{"formula": "a-InZnO (In:Zn = 5:1)", "case": "O atom (neighbours In at 2.11 Å (which has 5 O), In at 2.12 Å (6 O), In at 2.13 Å (4 O); 2.41 Å from the defect) at an O vacancy (charge +2; the missing O was bonded to 4 In; nearest metals In at 2.4 Å, In at 2.4 Å, In at 2.6 Å, In at 2.7 Å and In at 3.6 Å), spectrum broadened by 1 eV, photon energies calibrated using the experimental ZnO peak", "xc": "LAK with a full core hole on r2SCAN geometries", "remark": "such values missed their lab check; a learned potential made the glass", "onset of the O K-edge absorption (where the cross-section reaches 0.25 Mb) [eV]": 531.14, "centroid of the O K-edge absorption (over 528 to 548 eV) [eV]": 538.12, "peak energy of the O K-edge absorption (1st of 3 peaks) [eV]": 533.9, "peak energy of the O K-edge absorption (2nd of 3 peaks) [eV]": 540.8, "peak energy of the O K-edge absorption (3rd of 3 peaks) [eV]": 546.5}
{"formula": "the reaction AlH(CH3)2Cl* + NiCl* → AlH(CH3)Cl* + Ni(CH3)Cl* on Al-terminated NiAl(100)", "xc": "RPBE//rev-vdW-DF2", "remark": "a bond is so stretched that an adsorbate may be little more than its pieces", "activation barrier from the separately adsorbed reactants [eV]": 0.66}
{"formula": "wurtzite aluminum nitride", "sg": "P63mc, No. 186", "case": "silicon-zinc pair (Si_Al–Zn_Al), charge +1, spin 1/2, about C1 symmetry, nucleus: N with 3 Al at 1.84 to 1.89 Å and 1 Zn at 1.95 Å, 3.28 Å from the atom with the most spin", "xc": "HSE06 hybrid DFT", "principal ¹⁴N hyperfine value (smallest in size) [MHz]": -0.96, "principal ¹⁴N hyperfine value (middle in size) [MHz]": -1.02, "principal ¹⁴N hyperfine value (largest in size) [MHz]": 8.59, "core-polarization part of the isotropic ¹⁴N hyperfine coupling [MHz]": -3.09}
{"formula": "chlorine substituting for oxygen in amorphous In2O3", "case": "O site originally coordinated by four In atoms at 2.10, 2.18, 2.21 and 2.22 Å", "xc": "DD-PBE0", "remark": "a learned potential made the glass; not checked against measurements; one site in one model; includes a lasting rearrangement of the glass", "reaction energy of filling the O vacancy (negative if favourable) (from ½Cl2, charge +2 when empty and +1 when filled, Fermi level at the conduction band minimum) [eV]": -1.20}
{"formula": "amorphous Al2O3 on amorphous InGaZnO4", "case": "Al atom (bonded to 4 O at 1.73 to 1.79 Å; 2.3 Å from the defect's centre; 3.4 Å into the amorphous Al2O3 from the interface) at an O vacancy with added H (charge +3; 3.4 Å into the amorphous Al2O3 from the interface) in a stack", "xc": "PBEsol ΔSCF on HSE06 geometries", "remark": "atoms' shifts narrowly missed their lab check; one small model of the interface; includes a wider rearrangement of the stack; atoms move off their sites; the passivant doesn't stay bonded at the defect; the frozen core made Al's shifts 12% off in test molecules", "core-level Al 2p binding-energy shift (relative to the same atom without the defect) [eV]": 0.68, "initial-state part of the Al 2p shift (relative to the same atom without the defect) [eV]": 0.67, "final-state (screening) part of the Al 2p shift (relative to the same atom without the defect) [eV]": 0.01}
{"formula": "adsorbed layer of atomic oxygen on the Si-terminated PtSi(011) surface", "case": "b < a < c, θ(O) = 5.1 nm⁻²", "xc": "rev-vdW-DF2", "remark": "this method missed its lab check on pure metals; the layer reconstructs the surface, and other reconstructions may be lower", "mean adsorption energy per O atom (O taken from gaseous H2O minus H2, negative if exothermic) [eV]": -1.03}
{"formula": "Ru(chd) adsorbed on Ru(10-15) precovered with 13.3 O per nm²", "case": "1.35 nm² cell, chd: 1,3-cyclohexadiene", "xc": "r2SCAN+rVV10//rev-vdW-DF2", "remark": "the same calculation in rev-vdW-DF2 missed its lab check on clean surfaces; the layer rearranges into a higher form than its reference, and a lower one may exist; the search may have missed a lower arrangement of the layer", "formation energy (against Ru(s), CH4(g) and H2(g)) [eV]": 5.96}
{"formula": "β-silicon nitride", "case": "strontium dopant on a silicon site, q = -2, Sr relaxed into a vacancy–Sr_i-like complex, phonon–electron scattering omitted, n_def = 1 × 10^20 cm^-3, directional avg.", "xc": "HSE06 (partly with r2SCAN force constants) + T-matrix and Boltzmann transport", "remark": "the same calculation in r2SCAN missed its lab check on dopants that give free carriers; the defect's scattering is probably a little low; this method makes the pure crystal's conductivity far too high", "lattice thermal conductivity at 300 K (free paths limited by boundaries to 20 nm) [W/(m K)]": 15.2, "lattice thermal conductivity at 300 K (free paths limited by boundaries to 100 nm) [W/(m K)]": 26.2, "lattice thermal conductivity at 300 K (free paths limited by boundaries to 1000 nm) [W/(m K)]": 40.0}